Task: estimate the RPBE result for Mn diffusion along the Σ19 (331)[1-10] symmetric tilt grain boundary in fcc Cu (remark: the same calculation in r2SCAN missed its lab check).
Answer: sum of migration energy along [1-10] and any defect formation energy 1.07 eV, sum of migration energy along [11-6] and any defect formation energy 1.26 eV, activation energy difference relative to bulk diffusion, along the easiest direction -0.58 eV and effective boundary activation energy with segregation, Q<sub>gb</sub> + E<sub>seg</sub>, minus the bulk activation energy (lowest-Q direction) -0.73 eV